With transition-state theory on rev-vdW-DF2//r2SCAN+rVV10, we obtain for the reaction SiCl3* + H* → SiCl2* + HCl(g) (elimination from an adsorbed fragment; the group's Cl leaves with the other site's H, and its Si atom bonds to that site) at the two atoms of one dimer (Si-SiCl3 and Si-H) on 2×1-reconstructed Si(001), otherwise H-terminated (2.36 nm² cell) (remark: not checked against measurements) a log10 of the rate constant of crossing the barrier in s⁻¹ (400 °C) of -6.6, a log10 of the rate constant of crossing the barrier in s⁻¹ (600 °C) of -2.0, a log10 of the rate constant of crossing the barrier in s⁻¹ (800 °C) of 0.9 and a log10 of the rate constant of crossing the barrier in s⁻¹ (1000 °C) of 2.9.
Calculations on the reaction GeH4(g) → GeH3* + H* (dissociative adsorption; GeH3 goes to the Ge atom and H to the Si atom) at two neighbouring rebonded atoms at a step's foot (bare Si and bare Ge) on otherwise H-covered Si(001)-2×1 with rebonded SB steps (4.73 nm² cell) with transition-state theory on rev-vdW-DF2//r2SCAN+rVV10 (remark: r2SCAN+rVV10 missed its lab check on barriers) yield a log10 of the rate constant of crossing the barrier in s⁻¹ (from the adsorbed state, 400 °C) of 11.4, a log10 of the rate constant of crossing the barrier in s⁻¹ (from the adsorbed state, 600 °C) of 11.5, a log10 of the rate constant of crossing the barrier in s⁻¹ (from the adsorbed state, 800 °C) of 11.6 and a log10 of the rate constant of crossing the barrier in s⁻¹ (from the adsorbed state, 1000 °C) of 11.7.
With transition-state theory on ωB97M-V//r2SCAN+rVV10 with a CCSD(T) cluster correction, we obtain for the reaction O-H* + (O)2SiCl2* → (O)3SiCl* + HCl (later ligand exchange; following O-H* + SiCl4 → O-SiCl3* + HCl and then O-H* + O-SiCl3* → (O)2SiCl2* + HCl; the grafted Si is bonded to two O of the surface) on amorphous SiO2 with 4.1 OH/nm² (1.45 nm² cell) (remark: r2SCAN+rVV10 missed its lab check on barriers; a higher saddle may lie on the way; may be largely strain; one patch of a glass that a learned potential made) a log10 of the rate constant of crossing the barrier in s⁻¹ (100 °C) of -15.1, a log10 of the rate constant of crossing the barrier in s⁻¹ (200 °C) of -9.4, a log10 of the rate constant of crossing the barrier in s⁻¹ (300 °C) of -5.6 and a log10 of the rate constant of crossing the barrier in s⁻¹ (400 °C) of -3.0.